DFT results

## amorphous mixed oxide of indium, gallium and zinc in the atomic proportions 1:4:1, Ga atom (bonded to 4 O; 2.32 Å from the defect) at interstitial H (charge +1; as a hydroxyl; nearest metals Ga at 2.3 Å, Ga at 2.6 Å, In at 2.7 Å, Zn at 3.0 Å and Ga at 3.2 Å)
DFT (r2SCAN) results
remark: such values missed their lab check; a learned potential made the glass
quadrupole coupling C_Q of ⁷¹Ga: -10.6 MHz
field-gradient asymmetry η: 0.22

## amorphous oxide of Ga and Zn in the atomic ratio 1:5, Ga atom (bonded to 4 O at 1.83 to 1.88 Å), defect-free quenched configuration #5
HSE06 on r²SCAN geometries results
remark: such values missed their lab check; a learned potential made the glass; the sign means little, as η is near 1
quadrupole coupling C_Q of ⁷¹Ga: -8.4 MHz

## amorphous mixed oxide of indium, gallium and zinc in the atomic proportions 2:3:1, Ga atom (bonded to 4 O; 3.65 Å from the defect) at an O vacancy (charge +2; the missing O was bonded to 3 In and 1 Ga; nearest metals In at 2.4 Å, In at 2.4 Å, In at 2.5 Å, Ga at 2.6 Å and Ga at 2.6 Å)
DFT (r2SCAN) results
remark: such values missed their lab check; a learned potential made the glass; includes a lasting rearrangement of the glass
quadrupole coupling C_Q of ⁷¹Ga: 18.4 MHz
field-gradient asymmetry η: 0.59

## amorphous oxide of Ga and Zn in the atomic ratio 5:1, Ga atom (bonded to 5 O; to 6 O without the defect; 3.96 Å from the defect) at an O vacancy (charge 0; the missing O was bonded to 2 Ga and 1 Zn; nearest metals Zn at 1.6 Å, Ga at 1.7 Å, Ga at 1.7 Å, Ga at 3.2 Å and Ga at 3.7 Å)
DFT (r2SCAN) results
remark: such values missed their lab check; a learned potential made the glass
quadrupole coupling C_Q of ⁷¹Ga: -20.0 MHz
field-gradient asymmetry η: 0.58

## amorphous oxide of Ga and Zn in the atomic ratio 1:1, Ga atom (bonded to 4 O; 3.94 Å from the defect) at interstitial H (charge -1; as a hydroxyl; nearest metals Zn at 2.2 Å, Zn at 2.4 Å, Ga at 2.5 Å, Ga at 3.0 Å and Ga at 3.0 Å)
HSE06 on r²SCAN geometries results
remark: such values missed their lab check; a learned potential made the glass; metals trap two of the electrons; includes a lasting rearrangement of the glass
quadrupole coupling C_Q of ⁷¹Ga: 10.4 MHz

## amorphous oxide of In and Ga in the atomic ratio 2:1, Ga atom (neighbours O at 1.83, 1.88, 1.89 and 1.89 Å; nearest metal Ga at 3.10 Å; 1.94 Å from the defect) at an O vacancy (charge +2; the missing O was bonded to 2 In and 1 Ga; nearest metals Ga at 1.9 Å, In at 2.5 Å, In at 2.8 Å, In at 3.2 Å and In at 3.6 Å)
DFT (r2SCAN) results
remark: such values missed their lab check; a learned potential made the glass; includes a lasting rearrangement of the glass
quadrupole coupling C_Q of ⁷¹Ga: 25.2 MHz
field-gradient asymmetry η: 0.30

## amorphous mixed oxide of indium, gallium and zinc in the atomic proportions 1:3:6, Ga atom (bonded to 4 O; 3.07 Å from the defect) (the lower in coupling of 2 such) at an O vacancy (charge +2; the missing O was bonded to 1 Ga and 2 Zn; nearest metals Zn at 2.3 Å, Zn at 2.4 Å, Zn at 2.9 Å, Ga at 3.0 Å and Ga at 3.1 Å)
DFT (r2SCAN) results
remark: such values missed their lab check; a learned potential made the glass; includes a lasting rearrangement of the glass
quadrupole coupling C_Q of ⁷¹Ga: -17.6 MHz
field-gradient asymmetry η: 0.21

## amorphous mixed oxide of indium, gallium and zinc in the atomic proportions 2:1:2, Ga atom (bonded to 5 O; to 4 O without the defect; 3.36 Å from the defect) at an O vacancy holding two H (charge 0; as two H on metals; the missing O was bonded to 2 In and 1 Zn; nearest metals Zn at 2.0 Å, In at 2.1 Å, Zn at 2.9 Å, In at 3.1 Å and Zn at 3.4 Å)
HSE06 on r²SCAN geometries results
remark: such values missed their lab check; a learned potential made the glass; includes a lasting rearrangement of the glass
quadrupole coupling C_Q of ⁷¹Ga: -13.2 MHz

## amorphous Ga2O3, Ga atom (bonded to 6 O; 3.90 Å from the defect) at interstitial H (charge -1; as H on metal; nearest metals Ga at 1.5 Å, Ga at 2.6 Å, Ga at 2.6 Å, Ga at 2.7 Å and Ga at 3.4 Å)
DFT (r2SCAN) results
remark: such values missed their lab check; a learned potential made the glass; usually not the lowest form at this charge
quadrupole coupling C_Q of ⁷¹Ga: 9.1 MHz
field-gradient asymmetry η: 0.74

## amorphous oxide of In and Ga in the atomic ratio 1:2, Ga atom (bonded to 5 O; 2.81 Å from the defect) at an O vacancy holding two H (charge 0; as two H on metals; the missing O was bonded to 1 In and 2 Ga; nearest metals Ga at 2.0 Å, Ga at 2.2 Å, In at 2.3 Å, Ga at 2.8 Å and Ga at 3.5 Å)
DFT (r2SCAN) results
remark: such values missed their lab check; a learned potential made the glass
quadrupole coupling C_Q of ⁷¹Ga: 10.7 MHz
field-gradient asymmetry η: 0.63

## amorphous mixed oxide of indium, gallium and zinc in the atomic proportions 1:2:1, Ga atom (bonded to 4 O at 1.79 to 1.88 Å), defect-free quenched configuration #5
HSE06 on r²SCAN geometries results
remark: such values missed their lab check; a learned potential made the glass
quadrupole coupling C_Q of ⁷¹Ga: -22.0 MHz

## amorphous oxide of Ga and Zn in the atomic ratio 2:1, Ga atom (with a share of the trapped electrons; neighbours O at 1.90, 1.92 and 1.93 Å; nearest metal Ga at 2.42 Å; 1.61 Å from the defect) at an O vacancy with one H 3.6 Å away (charge -1; as H on metal; the missing O was bonded to 2 Ga and 1 Zn; the metals nearest to the vacant site are Ga at 1.5 Å, Ga at 1.6 Å, Zn at 2.1 Å, Ga at 3.2 Å and Ga at 3.2 Å)
HSE06 on r²SCAN geometries results
remark: such values missed their lab check; a learned potential made the glass; metals trap two of the electrons; includes a lasting rearrangement of the glass
quadrupole coupling C_Q of ⁷¹Ga: -25.0 MHz
field-gradient asymmetry η: 0.50

## amorphous oxide of In and Ga in the atomic ratio 1:5, Ga atom (bonded to 4 O; 3.19 Å from the defect) at an O vacancy with one H 2.2 Å away (charge -1; as H on metal; the missing O was bonded to 3 Ga; the metals nearest to the vacant site are Ga at 1.5 Å, Ga at 1.6 Å, Ga at 2.2 Å, In at 3.2 Å and Ga at 3.4 Å)
DFT (r2SCAN) results
remark: such values missed their lab check; a learned potential made the glass; metals trap two of the electrons, and in HSE06 such forms are almost never as stable as charge +1
quadrupole coupling C_Q of ⁷¹Ga: -18.2 MHz
field-gradient asymmetry η: 0.54

## amorphous oxide of Ga and Zn in the atomic ratio 1:2, Ga atom (neighbours O at 1.81, 1.84 and 1.94 Å; H at 1.58 Å; nearest metal Ga at 2.85 Å; 1.58 Å from the defect) at an O vacancy holding one H (charge -1; as H on metal; the missing O was bonded to 2 Ga and 1 Zn; nearest metals Zn at 1.8 Å, Ga at 1.9 Å, Ga at 2.1 Å, Zn at 2.7 Å and Ga at 3.4 Å)
LAK on r²SCAN geometries results
remark: such values missed their lab check; a learned potential made the glass; metals trap two of the electrons, and in HSE06 such forms are almost never as stable as charge +1
quadrupole coupling C_Q of ⁷¹Ga: 27.2 MHz
field-gradient asymmetry η: 0.46

## amorphous oxide of In and Ga in the atomic ratio 1:1, Ga atom (bonded to 4 O at 1.78 to 1.88 Å), defect-free quenched configuration #8
DFT (r2SCAN) results
remark: such values missed their lab check; a learned potential made the glass
quadrupole coupling C_Q of ⁷¹Ga: -11.7 MHz
field-gradient asymmetry η: 0.10

## amorphous mixed oxide of indium, gallium and zinc in the atomic proportions 5:1:6, Ga atom (bonded to 4 O; 2.92 Å from the defect) at interstitial H (charge -1; as a hydroxyl; nearest metals Zn at 2.6 Å, In at 2.7 Å, Ga at 2.8 Å, In at 2.9 Å and In at 2.9 Å)
DFT (r2SCAN) results
remark: such values missed their lab check; a learned potential made the glass; it may ionize in a larger cell; metals trap two of the electrons, and in HSE06 such forms are almost never as stable as charge +1
quadrupole coupling C_Q of ⁷¹Ga: -15.9 MHz
field-gradient asymmetry η: 0.88